DFT results

When orthorhombic AlTaO4 (Cmmm, no. 65) (-1% biaxial strain in the (100) plane) is calculated with PBE, the strain energy is 4.186 meV atom⁻¹ and the average in-plane stress (tensile positive) is -6.013 GPa.
When cubic HfTa3C4 (Pm-3m, no. 221) is calculated with PBEsol (remark: without LO-TO splitting), the highest-frequency Γ mode without LO–TO splitting is 666 cm-1.
We ran r²SCAN on NiAs-type AuSn (-1% uniaxial strain along [11-20]) and found that its unit cell dimension c is 5.606 Å, its ρ is 11.39 g/cm³, its average nearest-neighbor distance ⟨dNN⟩ is 2.840 Å, its minimum first-shell distance around Au is 2.803 Å, its first-shell Au bond distance (max.) is 2.880 Å and its ⟨ε⊥⟩ is 0.446 %. In the lab, unstrained AuSn (NiAs type, P63/mmc) shows a = 4.31, c = 5.51 Å. In the lab, unstrained AuSn (P63/mmc) shows a density of 11.833 g/cm³ (287.8 K, specific gravity of alloy at this composition).
We ran PBE+D3 on InLi3Se2 (Cmme) (at 1.5 GPa) and found that its calculated energy gap is 0.00 eV.
When fcc Ti is calculated with r²SCAN, the DOS within ~0.2 eV of EF is 1.568 states/eV per atom, the mean Fermi velocity ⟨vF⟩ is 3.491 10⁵ m/s, the Hill-averaged shear modulus GH is 40.10 GPa, the VRH Young's modulus is 107.6 GPa, the elastic modulus C11 is 138.5 GPa and the elastic modulus C12 is 100.2 GPa. Experiment gives Ti (P63/mmc) a shear modulus of 45 GPa (polycrystal, 298 K, commercial purity, grade 1, typical, torsion). Experiment gives Ti (α, hcp, P63/mmc) a Young's modulus of 116 GPa (annealed).
When VPtTe4 (P2/m) is calculated with PBE+D3(BJ), the formation energy per atom is -0.28 eV/atom.
We ran GW (G0W0 from PBE) on tetragonal HfZrO4 (P-4m2, no. 115) and found that its calculated energy gap is 5.92 eV.
We ran PET-OMat-S (machine-learned potential) on cubic MnFe3 (Pm-3m, no. 221) and found that its compression modulus is 51 GPa.
We ran vdW-DF2 on orthorhombic W2CrO9 (Cmmm, no. 65) and found that its DOS within ~0.4 eV of EF is 0.241 states/eV per atom.
When monoclinic As4SSe3I4 (Pm, no. 6) is calculated with PET-MAD-S 1.6+D3(BJ) (machine-learned potential), the min. optical phonon freq. at Γ (imag. as negative) is -59.95 cm-1.
We ran rev-vdW-DF2 on orthorhombic NbWMo2S8 (Pmm2, no. 25) and found that its mean atomic volume is 18.1 Å³/atom.
We ran vdW-DF-cx on SbNbCl8 (C2/m) (at 1 GPa) and found that its DOS within ~0.2 eV of EF is 0.212 states/eV per atom.